Sr3NiRhO6 [R-3c] by r2SCAN+U -> absolute difference between majority- and minority-spin VBM energies 0.26 eV, width of the fully spin-polarized energy window above the CBM 2.37 eV
monoclinic CeCa₂Br₆ [C2/m] by r2SCAN+rVV10 -> absolute difference between majority- and minority-spin VBM energies 4.33 eV, width of the fully spin-polarized energy window above the CBM 0.26 eV
monoclinic Co₆Zn₄MgO₁₆ [Cm] by r2SCAN+U -> absolute difference between majority- and minority-spin VBM energies 0.01 eV, width of the fully spin-polarized energy window above the CBM 0.90 eV
TlMoF6 [C2/m] by r2SCAN+U -> absolute difference between majority- and minority-spin VBM energies 1.51 eV, width of the fully spin-polarized energy window above the CBM 0.54 eV
rhombohedral Sn₄BiGd₃O₁₄ [R-3m] by r2SCAN -> absolute difference between majority- and minority-spin VBM energies 0.05 eV, width of the fully spin-polarized energy window above the CBM 0.03 eV
trigonal ZnFe₂O₄ (zinc iron oxide) [P3m1] by r2SCAN+U -> absolute difference between majority- and minority-spin VBM energies 0.07 eV, width of the fully spin-polarized energy window above the CBM 0.10 eV
Cd(VO)2(PO4)2 [P21/c] by r2SCAN+U -> absolute difference between majority- and minority-spin VBM energies 1.51 eV, width of the fully spin-polarized energy window above the CBM 0.74 eV
tetragonal FeRbCsF₆ [I-4m2] by r2SCAN+U -> absolute difference between majority- and minority-spin VBM energies 1.23 eV, width of the fully spin-polarized energy window above the CBM 1.82 eV
orthorhombic ZnEuH₄ [Pnma] by r2SCAN -> absolute difference between majority- and minority-spin VBM energies 2.50 eV, width of the fully spin-polarized energy window above the CBM 0.21 eV
orthorhombic PbMnO₄B [Pnma] by r2SCAN+U -> absolute difference between majority- and minority-spin VBM energies 1.43 eV, width of the fully spin-polarized energy window above the CBM 1.17 eV
triclinic C₁₂H₂₄Cl₂CuN₄O₁₈Sr₂ [P-1] by r2SCAN+rVV10 -> absolute difference between majority- and minority-spin VBM energies 0.28 eV, width of the fully spin-polarized energy window above the CBM 0.57 eV
monoclinic VK₂CsF₆ [P2₁/c] by r2SCAN+U -> absolute difference between majority- and minority-spin VBM energies 3.46 eV, width of the fully spin-polarized energy window above the CBM 1.24 eV